In6P5As (Pmm2) | GFN1-xTB (tight binding) | compression modulus: 65 GPa
Cu2InAlS4 (P-3m1) | DFT-PBE | compression modulus: 66 GPa